Task: estimate the r²SCAN+SOC result for a neutral Cu vacancy (V_Cu) in Cu2AuMg (#123) (supercell size: 32 atoms).
Answer: mean density of states in a window of roughly ±0.4 eV centred on E<sub>F</sub> 0.304 states/eV per atom

Task: estimate the LAK result for tellurium substituting for bismuth (Te<sub>Bi</sub>) in Bi<sub>2</sub>Se<sub>3</sub>O<sub>10</sub> (C2/c, no. 15) (site fraction 1/4).
Answer: total magnetic moment per cell 1 μ_B and highest spin moment of any atom 0.454 μ_B

Task: estimate the OFR2 result for the (001) surface of SrRh2As2 (P21/c) (12.6 Å film) (remark: doubtful: it includes the strain energy of another functional's geometry).
Answer: specific surface energy 0.95 J/m2

Task: estimate the WC result for Fe substituting for Nb (4-fold site) in Nb3Si2 (P4/mbm) (16.7% Fe).
Answer: mean density of states in a window of roughly ±0.4 eV centred on E<sub>F</sub> 0.633 states/eV per atom, spin polarization P close to the Fermi level -11.89 %, total magnetic moment per cell 2.354 μ_B and highest spin moment of any atom 2.226 μ_B

Task: estimate the AM05 result for the (101) surface plane of RhNi<sub>2</sub>Zn<sub>3</sub> (P4/mmm, no. 123) (slab thickness = 8.3 Å).
Answer: work function 3.97 eV

Task: estimate the SevenNet-0 (machine-learned potential) result for BaY<sub>2</sub>O<sub>2</sub> (I4/mmm, no. 139) (remark: doubtful: it relaxed to a cell whose proportions differ from the given one's by over 8%).
Answer: ΔH<sub>f</sub> -2.31 eV atom⁻¹

Q: What does BEEF-vdW give for phosphorus substituting for boron (P<sub>B</sub>) in Ti<sub>2</sub>TaB<sub>6</sub> (P6/mmm, no. 191) (site fraction 1/18)?
A: The mean density of states in a window of roughly ±0.4 eV centred on E<sub>F</sub> is 0.287 states/eV per atom.

Q: What does PBEsol+DMFT give for the (100) surface plane of NbNiGe (Pnma, no. 62) (slab thickness = 9.4 Å)?
A: The long-time d-shell moment in the paramagnet (maximum over sites) is 0.302 μ_B, the largest instantaneous d-shell magnetic moment is 1.814 μ_B and the quasiparticle mass enhancement factor m*/m<sub>b</sub> is 1.244.

Q: What does DFT-PBEsol give for the (110) surface plane of rutile vanadium dioxide (slab thickness = 6.4 Å)?
A: The magnetic moment per atom is 0.33 μ_B/atom.

Task: estimate the DFT (r2SCAN) result for a neutral Ru-on-Mg antisite in MgRuNiGa (Pmmm) (32-atom cell).
Answer: mean outward relaxation of the nearest neighbours around the defect -0.023 Å and maximum atomic displacement in the host lattice 0.073 Å

Q: What does MS1 give for the (110) surface plane of MgHfIr<sub>2</sub> (Fm-3m, no. 225) (slab thickness = 8.9 Å) (remark: doubtful)?
A: The mean density of states in a window of roughly ±0.2 eV centred on E<sub>F</sub> is 0.423 states/eV per atom.

Q: What does hybrid DFT (HSE06) give for sulfur substituting for arsenic (S<sub>As</sub>) (site 1 of 2) in In<sub>4</sub>P<sub>3</sub>As (P3m1, no. 156) (site fraction 1/6)?
A: The calculated maximum gap around the Fermi energy is 0.826 eV and the calculated highest occupied to lowest unoccupied eigenvalue gap is 0.000 eV.